First-principles data

The etch step (*N)3Si(NH2) + HF(g) + HF(g) → (*N)3SiF + HF(g) + NH3(g) (HF replacing NH2, with a second HF as the proton's relay) on amorphous Si$_{3}$N$_{4}$ substrate covered with NH$_{2}$ at 4.3 per nm² and NH at 4.3 per nm² (four-coordinate Si site, Si-N = 1.72/1.75/1.77/1.77 Å in the initial state, 1.72 Å bond dissociates, 1.16 nm² periodic cell) was studied in r2SCAN+rVV10 (remark: this method missed its lab check on barriers; a higher saddle may lie on the way; its edge-sharing tetrahedra may be unusually reactive; one patch of a glass that a learned potential made; one site of one small amorphous model; the saddle covers only a later part of the step; the saddle covers only part of the step; the surface is metastable, as it has a lower form), where its activation energy of the reverse reaction starting from the adsorbed products equals 1.21 eV.